First-principles data

At the r²SCAN level, O5PTa (space group P4/nmm) shows an elastic modulus C44 of 53.80 GPa, a Poisson's ratio (Hill) of 0.279, a speed of sound (longitudinal, polycrystalline) of 6.513 km s⁻¹, a S-wave velocity of the polycrystalline material of 3.606 km s⁻¹ and a Debye temperature derived from elastic moduli of 524.0 K.